Calculated properties

C in place of O with additional H near the interface of amorphous SiO₂ atop amorphous InGaZnO₄ in model 2 (3.7 Å into the amorphous InGaZnO4 from interface 1) was studied in HISS (remark: one site in one model; one charge is only metastable; the glass itself may hold the carrier; the passivant doesn't stay bonded at the defect; includes a wider rearrangement of the stack; an unsure charge correction; its depth differs with its charge; the same calculation in HSE06 missed its lab check), where its E(+7/+5) − EV, with EV of amorphous InGaZnO₄ equals 3.56 eV.

Within HISS, near-interface N_O plus H in an a-Al₂O₃/a-InGaZnO₄ stack (2.7 Å into the amorphous Al2O3 from interface 1) (remark: one site in one model; the passivant doesn't stay bonded at the defect; includes a wider rearrangement of the stack; an unsure charge correction; its depth differs with its charge; the same calculation in HSE06 missed its lab check) is found to have an E(+6/+5) − EV, with EV of amorphous InGaZnO₄ of 1.49 eV and an E(+5/0) − EV, with EV of amorphous InGaZnO₄ of 2.39 eV.